Computed values

Sb2SeS2 (R-3m) was studied in HSE06+SOC, where its Seebeck coefficient α at 600 K without doping equals -206 uV/K and its Seebeck coefficient α at 900 K without doping equals -112 uV/K.

Within HSE06+SOC, BiCuOS (P4/nmm) is found to have a Seebeck coefficient α at 600 K without doping of -418 uV/K and a Seebeck coefficient α at 900 K without doping of -319 uV/K.

Within HSE06+SOC, B2AsP (I-42d) is found to have a Seebeck tensor component S_aa at 900 K without doping of -175 uV/K and an undoped c-axis Seebeck coefficient at 900 K of 115 uV/K.

Within HSE06+SOC, Ag6TeO6 (R-3) is found to have a Seebeck coefficient α at 900 K without doping of -435 uV/K.